Computed values

Calculations on LaCoAsN (space group P4/nmm) with r²SCAN yield a C11 of 227 GPa, a C12 of 76.4 GPa, a C13 of 101 GPa, a C33 of 290 GPa, a C44 of 83.8 GPa and a C66 of 69.3 GPa. With r²SCAN, we obtain for La$_2$Pt$_3$CuZn$_4$ (space group P-4m2) a real permittivity ε′ at 633 nm of -8.6 and an imaginary part of the dielectric function at 633 nm of 12. Calculations on Sc4N3 (space group R-3m) with r²SCAN (remark: metallic, and in good metals electrons carry most of the heat) yield an electronic thermal conductivity at 300 K from the Wiedemann–Franz law (PBEsol) of 41 W m-1 K-1, a bulk modulus divided by modulus of rigidity of 1.63, a compressional wave velocity of 8.15 km s⁻¹, a transverse elastic wave velocity v$_t$ of 4.74 km s⁻¹, a mean acoustic wave velocity of 5.25 km s⁻¹, a T$_D$ of 659 K and an amorphous limit of the lattice thermal conductivity of 1.7 W m-1 K-1. With r²SCAN+rVV10, we obtain for Ca$_5$Si$_2$As$_2$ (space group Cmce) a silicon 3p occupation number per atom of 3.7, a normalized first moment of the occupied Si 3p projected density of states about the VBM of -1.98 eV, an arsenic 4s occupation number per atom of 1.8, a normalized first moment of the occupied As 4s projected density of states about the VBM of -9.76 eV, an arsenic 4p occupation number per atom of 4.9 and a normalized first moment of the occupied As 4p projected density of states about the VBM of -1.62 eV. With r²SCAN+rVV10, we obtain for SnO2Se2Cl8 (space group C2/c) a calculated E$_g$^dir of 3.27 eV and a calculated E$_g$^SOC of 3.13 eV. Calculations on AuZn2Te3 (space group Cc) with r²SCAN+rVV10 yield a Zn 3d partial density of states at the Fermi level per eV per Zn atom of 0.017, an Au 5d partial density of states at the Fermi level per eV per Au atom of 0.38, a Te 5s partial density of states at the Fermi level per eV per Te atom of 0.007 and a Te 5p partial density of states at the Fermi level per eV per Te atom of 0.58. Calculations on Rb$_2$ICl (space group R-3m) with r²SCAN+rVV10 yield a distance between the nearest rubidium and chlorine atoms of 3.32 Å and a distance between the nearest rubidium and iodine atoms of 3.60 Å. Calculations on KTlMnF$_6$ (space group P-31c) with r²SCAN+U shifted to the HSE06 gap yield a n$_o$(589 nm) of 1.52 and a refractive index n in the crystallographic c direction at λ = 589 nm of 1.46. Calculations on BiGeTe$_3$ (space group P-31m) with r²SCAN+rVV10 yield an average atomic basin volume of bismuth from Bader analysis of 27.3 Å³, an average atomic basin volume of germanium from Bader analysis of 20.0 Å³ and an average atomic basin volume of tellurium from Bader analysis of 41.0 Å³. With HSE06, we obtain for K$_3$Pa$_2$PuTe$_6$ (space group C2/m) a calculated E$_g$ (one spin channel) of 2.34 eV. With r²SCAN shifted to the HSE06 gap, we obtain for Cs$_2$RbPuO$_5$ (space group Immm) an absorption threshold for vertical transitions at α = 1 μm⁻¹ of 3.33 eV, a calculated onset energy in excess of the band gap E$_g$ of 0.22 eV, an absorption threshold for vertical transitions at α = 10 μm⁻¹ of 3.43 eV, a direct absorption coefficient at 589 nm of 0.00 per μm and an ideal solar cell efficiency for a 0.5 μm thick absorber with direct absorption only of 2.1 %. With r²SCAN+rVV10, we obtain for CsBa$_2$Br$_5$ (space group P2$_1$/c) a C44 of 9.1 GPa, a C55 of 11.0 GPa, a C66 of 13.3 GPa, a C15 of -0.2 GPa, a C25 of 0.0 GPa and a C35 of 0.0 GPa.